oxygen vacancy near the a-HfO2/a-In2O3 interface, 5.5 Å into the amorphous HfO2 from interface 2, at a site bonded to 4 Hf by HISS (remark: one site in one model; shallow levels aren't counted; a lower structure may be missing) → stable charge state across the a-In2O3 band gap 2 e